Computed values

At the PBEsol level, a neutral N vacancy (next to 1 Ga and 3 In) in In4GaAlN6 (P3) (36-atom cell, from the pure elements) shows a ΔEf of 1.57 eV.
At the r2SCAN level, a neutral native silver interstitial in RbAgInCl6 (C2) (relative to the pure elements, supercell of 27 atoms) shows a ΔEf of -1.22 eV.